Simulation summary

According to r2SCAN meta-GGA, Ti₂LaNaO₆ (space group Pmn2₁) has a ρ of 5.09 g/cc and an E_coh of 6.46 eV/atom.
At the r2SCAN meta-GGA level, InZnTlF₆ (space group Pnma) shows a net magnetic moment μ of 0.00 μB/atom.
At the r2SCAN meta-GGA level, NiMo₄Ge₃ (space group I4/mcm) shows a shear modulus μ of 90 GPa and a Young's modulus of 239 GPa.
According to r2SCAN+U+rVV10, AlNi₄Mg₁₂Ca₂LiO₂₀ (space group P1̄) has a volume per atom of 9.5 A^3/atom.